- ZrMo3S5Te3 (P3m1, No. 156): HSE06+D3(BJ) (remark: without LO-TO splitting) highest-frequency Γ mode without LO–TO splitting 472 cm⁻¹
- YNbO4 (P2/c), at 7.5 GPa: PBEsol frequency of the lowest Γ-point optical mode (negative values denote imaginary frequencies) 146.4 cm⁻¹, direction-averaged optical dielectric constant 5.061, static refractive index n(0) averaged over directions 2.250
- Cs4TlCl5 (I4, No. 79): r2SCAN+SOC E_form -2.01 eV atom⁻¹
- ScInAl2N4 (Cm, No. 8): PBEsol total (electronic + ionic) dielectric constant 54.3
- Sc3Ag2 (P-3m1): PET-OMat-S (machine-learned potential) G_Hill 23.53 GPa, modulus of elasticity (Hill average) 63.06 GPa, elastic stiffness constant C11 95.87 GPa, elastic stiffness constant C12 57.47 GPa, elastic stiffness constant C13 42.22 GPa, elastic stiffness constant C33 115.6 GPa
- ordered In0.25Ga0.75As (Pmm2, No. 25), -1% biaxial strain in the (010) plane: vdW-DF3-opt2 volume per atom 23.9 Å³/atom
- BaScSe2F (P4/mmm, No. 123): PBEsol (remark: without LO-TO splitting) highest-frequency Γ mode without LO–TO splitting 369 cm⁻¹
- TiRhAs (F-43m, No. 216): PET-OMAD-S (machine-learned potential) bulk elastic modulus 175 GPa
- AsTeBr (P63mc, No. 186): LDA (VWN) calculated direct gap Eg,dir 0.869 eV
- Na2Hf2O5 (C2/m, No. 12), +1.5% uniaxial strain along [100]: SOGGA volume per atom 16.5 Å³/atom
- RbNaCdS2 (I-4m2): TASK CBM effective mass 0.37 m0
- Cd2Mg4SOTe4 (C2, No. 5): mBJ (remark: doubtful) hole conductivity effective mass (directional harmonic mean) 0.541 m0
- Rh2ZnB2 (I4/mmm): PBEsol ab-plane ρ × λ 15.05 10⁻¹⁶ Ω m², ρ0λ along c 56.41 10⁻¹⁶ Ω m², Poisson's ratio νH in the Hill approximation 0.293, isotropic aggregate VP 6.334 km/s, polycrystalline transverse sound velocity 3.427 km/s, θD^el 516.7 K
- FePd2Cu (P4/mmm, No. 123): LDA net spin moment 0.87 μ_B/atom
- Cs4AuCuAs2 (C2/m, No. 12), -0.75% uniaxial strain along [100]: PBEsol ΔE vs. the undeformed cell 0.113 meV/atom, uniaxial stress (+ tensile, − compressive) -0.140 GPa
- Sr2OsGa (R3m): PBEsol (remark: doubtful) Fermi-surface average of vF 3.278 10⁵ m/s
- lead metaniobate (PbNb2O6) (C2/m, No. 12): HSE06 calculated direct gap Eg,dir 4.177 eV
- AlBN2 (Pm, No. 6): r2SCAN+rVV10 volume per atom 9.4 Å³/atom
- ordered Hf0.75Zr0.25O2 (I-42m, No. 121): sX-LDA calculated Eg 5.84 eV
- HfV2Al4 (I4/mmm), on the lattice of HfV2Ga4: r²SCAN frequency of the lowest Γ-point optical mode (negative values denote imaginary frequencies) 121.1 cm⁻¹
- ordered Sc0.5In0.5N (R-3m, No. 166): HSE06 calculated direct gap Eg,dir 3.640 eV
- BaTeF6 (Fm-3m, No. 225): HSE06+BSE Eb^exc of the direct-exciton ground state 1.856 eV, optical gap (lowest bright exciton) 3.814 eV, BSE refractive index at 589 nm 1.587
- Y2Pt2Au (Immm, No. 71): BEEF-vdW E_form -1.06 eV atom⁻¹
- SrGaB2O6 (R-3, No. 148), -1% biaxial strain in the (0001) plane: PET-OMat-S (machine-learned potential) (remark: without LO-TO splitting) highest-frequency Γ mode without LO–TO splitting 1187 cm⁻¹
- In3GaAlSb5 (R3m, No. 160): r²SCAN (remark: without LO-TO splitting) highest-frequency Γ mode without LO–TO splitting 314 cm⁻¹
- tellurobismuthite (bismuth telluride), at 3 GPa: M06-2X calculated direct gap Eg,dir 3.051 eV; vs measured: Bi2Te3 (R-3m) at ambient pressure: smallest direct gap 0.18 eV
- Ca3SbBrCl2 (P4/mmm, No. 123): r2SCAN+D4 volume per atom 30.5 Å³/atom
- ZnGaAlSO3 (P1, No. 1): PBEsol CBM effective mass 0.28 m0
- PtPdNi4 (F-43m, No. 216), on the lattice of MnPdNi4: HSE06 (remark: doubtful: the run may have ended in a false, metastable or unconverged electronic or spin state) frequency of the lowest Γ-point optical mode (negative values denote imaginary frequencies) 74.40 cm⁻¹
- TaMo2N (C2/m), on the lattice of TaV2N: r²SCAN frequency of the lowest Γ-point optical mode (negative values denote imaginary frequencies) 160.8 cm⁻¹
- PbGe2Si5 (I-42m): GFN1-xTB (tight binding) elastic stiffness constant C44 42.11 GPa, Poisson's ratio νH in the Hill approximation 0.293, isotropic aggregate VP 5.226 km/s, polycrystalline transverse sound velocity 2.829 km/s, θD^el 322.9 K
- KLa2FeO6 (R-3, No. 148): optPBE-vdW volume per atom 14.6 Å³/atom